Calculated properties

## baddeleyite-type HfO2, Ti–O complex (Ti_Hf–O_i), charge -1, spin 1/2, about C1 symmetry, nucleus: O with 3 Hf at 2.04 to 2.15 Å, 2.53 Å from the atom with the most spin
HSE06 hybrid DFT results
remark: this charge is never the stable one
¹⁷O isotropic hyperfine coupling constant: -7.64 MHz
¹⁷O dipolar hyperfine coupling T (A∥ = a_iso + 2T): -5.72 MHz
¹⁷O CQ: 1.03 MHz
asymmetry parameter of the electric-field-gradient (EFG) tensor: 0.82
net unpaired spin inside the atomic Voronoi polyhedron: 0.031 electrons
net s-electron spin within the atom's projector augmented-wave sphere: 0.001 electrons